First-principles data

Ti3PtS3Se5 (P3m1) / HSE06 / mean density of states in a window of roughly ±0.4 eV centred on E<sub>F</sub> 0.136 states/eV per atom
Pd<sub>6</sub>In<sub>3</sub>Hf<sub>2</sub>Ga (Cmmm, orthorhombic) / rev-vdW-DF2 / mean density of states in a window of roughly ±0.4 eV centred on E<sub>F</sub> 0.384 states/eV per atom
CoRu<sub>3</sub>Pd<sub>4</sub>Si<sub>4</sub> (I-42m, tetragonal) / HSE12s / mean density of states in a window of roughly ±0.4 eV centred on E<sub>F</sub> 0.347 states/eV per atom / spin polarization near E<sub>F</sub> -30.38 % / highest spin magnetic moment among all atomic sites 2.470 μ_B
Sn<sub>2</sub>Ge<sub>9</sub>Pb (P3m1, trigonal) / HSEsol+SOC / mean density of states in a window of roughly ±0.4 eV centred on E<sub>F</sub> 0.046 states/eV per atom